Calculated properties

According to PBEsol+D3(BJ), Ba3CaTe2Se2 (Cmmm, #65) (remark: doubtful: it includes the strain energy of another functional's geometry) has a mixing enthalpy with respect to Cmmm Ba3CaSe4 and Cmmm Ba3CaTe4 of 52.37 meV atom⁻¹.